DFT results

[HISS] near-interface Si dangling bond with one Si–Si and two Si–O back bonds in a stack of SiO2 on Si0.75Ge0.25(110) coherently strained to Si, 1.4 Å into the amorphous SiO2 from interface 1, total charge 0, reaction: Si-H + HCl → Si-Cl + H2 (remark: one path at one site in one model; the products have a lower arrangement; not checked against measurements): EFS relative to isolated neutral passivated site + HCl(g) = 0.16 eV